* Li2BaCrO4 (I-42m): SevenNet-l3i5 (machine-learned potential) elastic constant C44 24.09 GPa, isotropic Poisson ratio (VRH) 0.326, polycrystalline longitudinal sound velocity 5.123 km/s, transverse elastic wave velocity in the polycrystal 2.601 km/s, Debye temperature from elastic constants 365.2 K
* LT-GePtTi, -1.2% equibiaxial strain in (110): DFT (PBEsol) (remark: doubtful) average electron effective mass 0.52 mₑ
* tetragonal intermetallic Pt2Pd3Cu (P4/mmm, no. 123): PET-OMat-S (machine-learned potential) B_0 189 GPa
* orthorhombic lead ruthenium oxide (PbRuO3) (Pnma, no. 62), at 6 GPa: DFT (r2SCAN) total magnetic moment per atom 0.4 Bohr magnetons per atom